DFT results

crystal; system; functional; remark; intrinsic coercive field from max. dE/dP along the path, forward switching [MV/cm]; Ec,int from the path's maximum slope, backward direction [MV/cm]
Pca2₁ ZrO2 with 6.25% La on cation sites, compensated by vacancies on 1.56% of O sites; (111)-oriented film at 0% epitaxial strain, biaxial, one Zr30La2O63 special quasirandom structure, uniform switching through the t-phase; r2SCAN+rVV10; "this method missed its lab check; real films switch at far lower fields"; 8.6; 3.2
polar orthorhombic (Pca21) ZrO2; (011) film at +2% biaxial strain, uniform polarization reversal with the polar and spacer layers swapping roles; r²SCAN; "the same calculation in r2SCAN+rVV10 missed its lab check; real films switch at far lower fields"; 9.3; 9.1
Zn and Si co-doped wurtzite GaN (16.7% and 16.7% of cation sites, respectively); ε = -2% (biaxial), (0001) film, Ga32Zn8Si8N48 SQS supercell, collective wurtzite-to-wurtzite inversion via the layered-hexagonal geometry; DFT-LDA; "the same calculation in r2SCAN+rVV10 missed its lab check; real films switch at far lower fields"; 54.7; 56.3
Zn and Ti co-doped wurtzite AlN (16.7% and 16.7% of cation sites, respectively); ε = -3% (biaxial), (0001) film, Al32Zn8Ti8N48 SQS supercell, collective wurtzite-to-wurtzite inversion via the layered-hexagonal geometry; DFT-LDA; "the same calculation in r2SCAN+rVV10 missed its lab check; real films switch at far lower fields"; 43.2; 41.5
wurtzite AlN with 2.08% of the anions replaced by As; Al48N47As cell at zero stress, uniform ferroelectric switching through the h-BN-like structure; r²SCAN; "the same calculation in r2SCAN+rVV10 missed its lab check; real films switch at far lower fields"; 32.8; 32.8
Zn and Zr co-doped wurtzite GaN (16.7% and 16.7% of cation sites, respectively); ε = 0% (biaxial), (0001) film, Ga32Zn8Zr8N48 SQS supercell, collective wurtzite-to-wurtzite inversion via the layered-hexagonal geometry; r²SCAN; "the same calculation in r2SCAN+rVV10 missed its lab check; real films switch at far lower fields"; 30.2; 30.4
Ge-substituted Pca2₁ Hf0.75Zr0.25O2, 3.12% of cation sites; stress-free, single Hf23Zr8GeO64 special quasirandom structure, collective polarization reversal through the Pbcm intermediate with oxygen crossing the cation planes; r2SCAN+rVV10; "this method missed its lab check; real films switch at far lower fields"; 16.0; 16.4
Sr/Ta co-substituted Pca2₁ ZrO2 (Sr on 6.25% of cation sites, Ta on 12.5% of cation sites); zero stress, one Zr26Ta4Sr2O64 SQS supercell, coherent switching path through the t-phase; GGA-PBEsol; "the same calculation in r2SCAN+rVV10 missed its lab check; probably an upper bound; the tetragonal structure is distorted; real films switch at far lower fields"; 9.4; 9.1
wurtzite Al0.67Sc0.33N with C on 4.17% of the anion sites and O on 4.17% of the anion sites; stress-free, one quasi-random Al32Sc16C2N44O2 cell, uniform polarization reversal through the layered hexagonal structure; r2SCAN+rVV10; "this method missed its lab check; real films switch at far lower fields"; 12.8; 9.2
Pca2₁ ZrO2 with 6.25% In on cation sites, compensated by vacancies on 1.56% of O sites; -2% biaxially strained (001) film, disorder represented by a single Zr30In2O63 SQS, concerted polarization flip via Pbcm as the oxygens pass between cations from one side of their plane to the other; r²SCAN; "the same calculation in r2SCAN+rVV10 missed its lab check; real films switch at far lower fields"; 17.8; 16.7
wurtzite AlN with Zn on 8.33% of the cation sites and Zr on 8.33% of the cation sites; (0001) film at +1% biaxial strain, one quasi-random Al40Zn4Zr4N48 cell, uniform polarization reversal through the layered hexagonal structure; r2SCAN+rVV10; "this method missed its lab check; real films switch at far lower fields"; 26.8; 27.0